Rb$_{2}$CN$_{2}$ (space group C2/m, No. 12); r2SCAN; isochoric specific heat capacity (298 K) 0.458 J/(g K)
K4MgBr6 (space group R-3c); r2SCAN+rVV10; isochoric specific heat capacity (298 K) 0.405 J/(g K)
Sc4N2S3 (space group C2/m); r2SCAN; isochoric specific heat capacity (298 K) 0.609 J/(g K)
Sr$_{5}$MnS$_{6}$ (space group C2/m, No. 12); r2SCAN+rVV10; isochoric specific heat capacity (298 K) 0.412 J/(g K)